Simulation summary

PBE0-D3(BJ)//ωB97X-D3(BJ) run on gaseous Mo(MeCp)⁺, triplet, cation of: (methylcyclopentadienyl)molybdenum finished: electronic energy of the quintet relative to the triplet = 0.21 eV
B2GP-PLYP-D3(BJ)//ωB97X-D3(BJ) run on gaseous Mo(iPrCp)H, name: hydrido(isopropylcyclopentadienyl)molybdenum (remark: a ground state's spin is unsure) finished: electronic energy of the quintet relative to the triplet = 0.22 eV
r2SCAN-D4//ωB97X-D3(BJ) run on gaseous CrBr3⁺, triplet, cation of: chromium tribromide (remark: a ground state's spin is unsure) finished: electronic energy of the quintet relative to the triplet = 0.73 eV
ωB97M-V//ωB97X-D3(BJ) run on gaseous Mo(EtCp)(CO)⁻, triplet, anion of: carbonyl(ethylcyclopentadienyl)molybdenum (remark: a ground state's spin is unsure) finished: electronic energy of the quintet relative to the triplet = -0.08 eV
ωB97M-V//ωB97X-D3(BJ) run on gaseous MoCl(CO)2⁺, triplet, cation of: dicarbonylchloromolybdenum (remark: a ground state's spin is unsure) finished: electronic energy of the quintet relative to the triplet = 0.10 eV
PBE0-D3(BJ)//ωB97X-D3(BJ) run on gaseous WF(NH2), name: amidofluorotungsten (remark: a ground state's spin is unsure) finished: electronic energy of the quintet relative to the triplet = -0.26 eV
B2GP-PLYP-D3(BJ)//ωB97X-D3(BJ) run on gaseous W(CO)(PH3), name: carbonyl(phosphine)tungsten finished: electronic energy of the quintet relative to the triplet = 0.56 eV
r2SCAN-D4//ωB97X-D3(BJ) run on gaseous OsOCl⁺, triplet, cation of: chlorooxoosmium (remark: a ground state's spin is unsure) finished: electronic energy of the quintet relative to the triplet = 0.38 eV